4H-carborundum [P6_3mc], lithium dopant on a silicon site (Li_Si), at the 2a Wyckoff position with 4 C nearest neighbours, average distance 1.88 Å by r2SCAN with HSE06 band edges -> ZPL (h⁺ capture at q = -2) 1.74 eV, relaxation energy for hole capture in charge state -2 0.22 eV, mean phonon energy ħω for hole capture at q = -2 79 meV, S (Huang–Rhys, lower bound) for h⁺ capture at q = -2 2.7, classical activation barrier to radiationless hole capture at a centre of charge -2 2.67 eV, emission bandwidth at room temperature for hole capture by a center of charge -2 0.32 eV
2H-WSe2 [P63/mmc], C on Se's site by HSE06 hybrid DFT -> ZPL (h⁺ capture at q = -1) 0.81 eV, relaxation energy for hole capture in charge state -1 0.06 eV, emission peak energy for radiative hole capture in charge state -1 0.75 eV, emission bandwidth at room temperature for hole capture by a center of charge -1 0.13 eV
ZnTe (zinc telluride), interstitial carbon (C_i) by DD-RSH-CAM (remark: a lower state may be missing; this method missed its lab check on levels) -> ZPL (h⁺ capture at q = -1) 1.51 eV, relaxation energy for hole capture in charge state -1 0.44 eV, mean phonon energy ħω for hole capture at q = -1 35 meV, classical activation barrier to radiationless hole capture at a centre of charge -1 0.64 eV, emission peak energy for radiative hole capture in charge state -1 1.06 eV, emission bandwidth at room temperature for hole capture by a center of charge -1 0.38 eV
tetragonal BaTiO3 [P4mm], Ge on Ba's site by r2SCAN with HSE06 band edges (remark: the perfect host is probably unstable at 0 K; a charge may not be stable) -> ZPL (h⁺ capture at q = 0) 1.74 eV, relaxation energy for hole capture in charge state 0 1.24 eV, mean phonon energy ħω for hole capture at q = 0 37 meV, S (Huang–Rhys, lower bound) for h⁺ capture at q = 0 33.4, classical activation barrier to radiationless hole capture at a centre of charge 0 0.05 eV
t-zirconium(IV) oxide, carbon dopant on a zirconium site (C_Zr) by r2SCAN with HSE06 band edges (remark: an unsure finite-size correction) -> ZPL (h⁺ capture at q = -4) 4.07 eV, relaxation energy for hole capture in charge state -4 1.03 eV, mean phonon energy ħω for hole capture at q = -4 67 meV, S (Huang–Rhys, lower bound) for h⁺ capture at q = -4 15.5, classical activation barrier to radiationless hole capture at a centre of charge -4 2.24 eV, emission bandwidth at room temperature for hole capture by a center of charge -4 0.67 eV
C [Fd-3m], interstitial Pd by DD-RSH-CAM (remark: a lower state may be missing; not converged with the cell's size; this method missed its lab check on levels) -> ZPL (h⁺ capture at q = -1) 3.36 eV, relaxation energy for hole capture in charge state -1 0.20 eV, mean phonon energy ħω for hole capture at q = -1 97 meV, S (Huang–Rhys, lower bound) for h⁺ capture at q = -1 2.0, classical activation barrier to radiationless hole capture at a centre of charge -1 12.58 eV, emission peak energy for radiative hole capture in charge state -1 3.16 eV
zinc-blende Ge0.5Si0.5, chromium dopant on a silicon site (Cr_Si) by HSE06 hybrid DFT (remark: this method missed its lab check on levels) -> ZPL (h⁺ capture at q = -1) 0.63 eV
InP (indium monophosphide), interstitial nitrogen (N_i) by DD-RSH-CAM (remark: a lower state may be missing; this method missed its lab check on levels) -> zero-phonon line for electron capture in charge state +1 0.87 eV, Franck-Condon shift dFC for capture of an electron by a center of charge +1 0.85 eV, average phonon energy for electron capture in charge state +1 12 meV, lower limit on the Huang–Rhys factor for electron capture by a center of charge +1 68.4, classical electron capture barrier for charge state +1 0.00 eV
zinc-blende GaAs [F-43m], Nb on Ga's site by DD-RSH-CAM -> zero-phonon line for electron capture in charge state +1 1.30 eV, Franck-Condon shift dFC for capture of an electron by a center of charge +1 0.13 eV, average phonon energy for electron capture in charge state +1 26 meV, lower limit on the Huang–Rhys factor for electron capture by a center of charge +1 4.9, classical electron capture barrier for charge state +1 2.62 eV, emission peak energy for radiative electron capture in charge state +1 1.17 eV
ZnO (zinc monoxide), interstitial ruthenium (Ru_i) by r2SCAN with HSE06 band edges (remark: a lower state may be missing; an unsure finite-size correction) -> zero-phonon line for electron capture in charge state +3 1.49 eV, Franck-Condon shift dFC for capture of an electron by a center of charge +3 0.70 eV, average phonon energy for electron capture in charge state +3 54 meV, lower limit on the Huang–Rhys factor for electron capture by a center of charge +3 12.9, classical electron capture barrier for charge state +3 0.23 eV, emission FWHM at room temperature for electron capture in charge state +3 0.52 eV
alpha-aluminum(III) oxide, interstitial nickel (Ni_i) by r2SCAN with HSE06 band edges (remark: a lower state may be missing) -> ZPL (h⁺ capture at q = +1) 4.65 eV, relaxation energy for hole capture in charge state +1 1.45 eV, mean phonon energy ħω for hole capture at q = +1 80 meV, S (Huang–Rhys, lower bound) for h⁺ capture at q = +1 18.0, classical activation barrier to radiationless hole capture at a centre of charge +1 1.77 eV, emission bandwidth at room temperature for hole capture by a center of charge +1 0.84 eV
B-Nb2O5 [C2/c], interstitial Al by DD-RSH-CAM (remark: a lower state may be missing; this method missed its lab check on levels) -> ZPL (h⁺ capture at q = +2) 4.08 eV, relaxation energy for hole capture in charge state +2 1.05 eV, mean phonon energy ħω for hole capture at q = +2 88 meV, S (Huang–Rhys, lower bound) for h⁺ capture at q = +2 12.0, classical activation barrier to radiationless hole capture at a centre of charge +2 2.18 eV, emission peak energy for radiative hole capture in charge state +2 3.03 eV